Task: estimate the LDA result for an isolated sheet of Mo2Se3Te [#10] (2 layers).
Answer: electron affinity χ 3.94 eV

Task: estimate the HISS result for an isolated sheet of TaPt2S2Se4 [#8] (1 layer) (remark: doubtful).
Answer: density of states within about 0.2 eV of the Fermi energy 0.294 states/eV per atom

Q: What does PBEsol+DMFT give for a scandium-on-iron substitution (Sc_Fe) (12-fold site) in Fe5Al8 [#217] (1 in 10)?
A: The largest long-lived d-shell local moment in the paramagnetic state is 1.383 Bohr magnetons and the largest instantaneous d-shell magnetic moment is 2.130 Bohr magnetons.

Q: What does EAM (force field) give for the Co2Pd3Ni(11-20) surface [#156] (6.6 Å film)?
A: The surface energy is 1.82 J/m2.